Simulation summary

Crystal, Case, Theory, Remark, Result
initially clean monoclinic ZrO₂(1̄11) with 5.3 O per nm² each replaced by 2 Cl, 1.33 nm² cell, r2SCAN+rVV10, "a rebuilt layer, which a real surface needn't reach", mean Bader charge before the modification (lifted surface Zr bonded to 6 Cl of the added atoms) 2.65 e; mean Bader charge after the modification (lifted surface Zr bonded to 6 Cl of the added atoms) 2.40 e
"F-substituted a-InGaZnO₄ (initially bare, 1.7 O nm⁻² replaced, 2 F for each)", 1.16 nm² cell, r2SCAN+rVV10, one patch of a glass that a learned potential made, mean Bader charge before the modification (surface Ga bonded to 1 F of the added atoms) 1.90 e; mean Bader charge after the modification (surface Ga bonded to 1 F of the added atoms) 1.99 e; mean length of the intact back bonds to O before the modification (surface Ga bonded to 1 F of the added atoms) 1.882 Å; mean length of the intact back bonds to O after the modification (surface Ga bonded to 1 F of the added atoms) 1.856 Å
"initially bare TiN(100), after adsorbing 16.8 Cl per nm²", 0.71 nm² cell, r2SCAN+rVV10, "a rebuilt layer, which a real surface needn't reach; the slab may be too thin", mean Bader charge before the modification (surface Ti bonded to 1 Cl of the added atoms) 1.84 e; mean Bader charge after the modification (surface Ti bonded to 1 Cl of the added atoms) 2.06 e; mean length of the intact back bonds to N before the modification (surface Ti bonded to 1 Cl of the added atoms) 2.092 Å; mean length of the intact back bonds to N after the modification (surface Ti bonded to 1 Cl of the added atoms) 2.113 Å
"initially bare α-quartz SiO2(0001), closed by siloxane bridges, after adsorbing 3.5 HBr per nm²", 1.44 nm² cell, r2SCAN+rVV10, "a rebuilt layer, which a real surface needn't reach", mean Bader charge before the modification (surface Si bonded to 1 Br of the added atoms) 3.35 e; mean Bader charge after the modification (surface Si bonded to 1 Br of the added atoms) 3.25 e; mean length of the intact back bonds to O before the modification (surface Si bonded to 1 Br of the added atoms) 1.607 Å; mean length of the intact back bonds to O after the modification (surface Si bonded to 1 Br of the added atoms) 1.617 Å
"a rearranged form of fluorinated β-Ga2O3(010), with terminal F and bridging F, after replacing 0.7 O per nm² by 2 F each", 1.37 nm² cell, r2SCAN+rVV10, -, "mean Bader charge before the modification (surface Ga bonded to 1 F of the added atoms) 2.06 e; mean Bader charge after the modification (surface Ga bonded to 1 F of the added atoms) 2.09 e; mean length of the intact back bonds to F, O before the modification (surface Ga bonded to 1 F of the added atoms) 1.936 Å; mean length of the intact back bonds to F, O after the modification (surface Ga bonded to 1 F of the added atoms) 1.961 Å"
"fluorinated (110) surface of rutile SnO₂, with initial terminal and bridging F coverages of 4.7 and 4.7 nm⁻², respectively, after substituting 2 F for each of 0.8 O per nm²", 1.29 nm² cell, r2SCAN+rVV10, "a rebuilt layer, which a real surface needn't reach; sensitive to the slab's thickness", mean Bader charge before the modification (surface Sn bonded to 1 F of the added atoms) 2.65 e; mean Bader charge after the modification (surface Sn bonded to 1 F of the added atoms) 2.68 e; mean length of the intact back bonds to O before the modification (surface Sn bonded to 1 F of the added atoms) 2.089 Å; mean length of the intact back bonds to O after the modification (surface Sn bonded to 1 F of the added atoms) 2.073 Å
initially bare m-HfO₂(1̄11) after adsorption of 0.8 HBr/nm², 1.31 nm² cell, r2SCAN+rVV10, -, mean Bader charge before the modification (surface Hf bonded to 1 Br of the added atoms) 2.69 e; mean Bader charge after the modification (surface Hf bonded to 1 Br of the added atoms) 2.67 e; mean length of the intact back bonds to O before the modification (surface Hf bonded to 1 Br of the added atoms) 2.098 Å; mean length of the intact back bonds to O after the modification (surface Hf bonded to 1 Br of the added atoms) 2.150 Å
"Cu(110) slab, initially bare, with N surface coverage of 11.2 atoms per square nanometre", 0.72 nm² cell, r2SCAN+rVV10, "a rebuilt layer, which a real surface needn't reach", mean Bader charge before the modification (surface Cu bonded to 2 N of the added atoms) 0.00 e; mean Bader charge after the modification (surface Cu bonded to 2 N of the added atoms) 0.50 e; mean length of the intact back bonds to Cu before the modification (surface Cu bonded to 2 N of the added atoms) 2.498 Å; mean length of the intact back bonds to Cu after the modification (surface Cu bonded to 2 N of the added atoms) 2.642 Å
H-terminated Si(111) (one H per top Si atom) with 1.7 HF per nm² adsorbed, 1.15 nm² cell, r2SCAN+rVV10, "a rebuilt layer, which a real surface needn't reach", mean Bader charge before the modification (lifted surface Si bonded to 2 F of the added atoms) 0.67 e
originally bare (101̄0) face of wurtzite-type ZnO after uptake of 3.0 HCl molecules per square nanometer, 1.34 nm² cell, r2SCAN+rVV10, -, mean Bader charge before the modification (surface Zn bonded to 1 Cl of the added atoms) 1.24 e; mean Bader charge after the modification (surface Zn bonded to 1 Cl of the added atoms) 1.27 e; mean length of the intact back bonds to O before the modification (surface Zn bonded to 1 Cl of the added atoms) 1.888 Å; mean length of the intact back bonds to O after the modification (surface Zn bonded to 1 Cl of the added atoms) 1.974 Å
"initially bare bixbyite In2O3(111), after adsorbing 13.5 H per nm²", 1.78 nm² cell, r2SCAN+rVV10, "a rebuilt layer, which a real surface needn't reach; electrons probably enter the slab's conduction band, so it's sensitive to the cell and method", mean Bader charge before the modification (lifted surface In bonded to 3 H of the added atoms) 1.90 e; mean Bader charge after the modification (lifted surface In bonded to 3 H of the added atoms) 0.99 e
"initially bare Al(111), after adsorbing 7.3 F per nm²", 0.83 nm² cell, r2SCAN+rVV10, "a rebuilt layer, which a real surface needn't reach", mean Bader charge before the modification (lifted surface Al bonded to 3 F of the added atoms) 0.01 e; mean Bader charge after the modification (lifted surface Al bonded to 3 F of the added atoms) 1.42 e; mean length of the intact back bonds to Al before the modification (lifted surface Al bonded to 3 F of the added atoms) 2.820 Å; mean length of the intact back bonds to Al after the modification (lifted surface Al bonded to 3 F of the added atoms) 2.580 Å
RuAl(110) + 16.0 S/nm² (adsorbed on the bare surface), 1.00 nm² cell, r2SCAN+rVV10, "a rebuilt layer, which a real surface needn't reach; r2SCAN+rVV10's magnetism here may be an artefact", mean Bader charge before the modification (surface Al bonded to 1 S of the added atoms) 1.87 e; mean Bader charge after the modification (surface Al bonded to 1 S of the added atoms) 2.13 e; mean length of the intact back bonds to Ru before the modification (surface Al bonded to 1 S of the added atoms) 2.573 Å; mean length of the intact back bonds to Ru after the modification (surface Al bonded to 1 S of the added atoms) 2.564 Å
"initially bare bixbyite Y2O3(111), after adsorbing 0.5 HF per nm²", 1.94 nm² cell, r2SCAN+rVV10, -, mean Bader charge before the modification (surface Y bonded to 1 F of the added atoms) 2.18 e; mean Bader charge after the modification (surface Y bonded to 1 F of the added atoms) 2.24 e; mean length of the intact back bonds to O before the modification (surface Y bonded to 1 F of the added atoms) 2.231 Å; mean length of the intact back bonds to O after the modification (surface Y bonded to 1 F of the added atoms) 2.271 Å
initially bare (101̄0)-oriented GaN after a surface uptake of 1.0 × 10¹⁴ HCl/cm², 0.99 nm² cell, r2SCAN+rVV10, -, mean Bader charge before the modification (surface Ga bonded to 1 Cl of the added atoms) 1.55 e; mean Bader charge after the modification (surface Ga bonded to 1 Cl of the added atoms) 1.69 e; mean length of the intact back bonds to N before the modification (surface Ga bonded to 1 Cl of the added atoms) 1.867 Å; mean length of the intact back bonds to N after the modification (surface Ga bonded to 1 Cl of the added atoms) 1.942 Å
"Ru(0001) slab, initially bare, with S surface coverage of 4.0 atoms per square nanometre", 0.76 nm² cell, r2SCAN+rVV10, -, mean Bader charge before the modification (surface Ru bonded to 1 S of the added atoms) -0.06 e; mean Bader charge after the modification (surface Ru bonded to 1 S of the added atoms) 0.11 e; mean length of the intact back bonds to Ru before the modification (surface Ru bonded to 1 S of the added atoms) 2.656 Å; mean length of the intact back bonds to Ru after the modification (surface Ru bonded to 1 S of the added atoms) 2.673 Å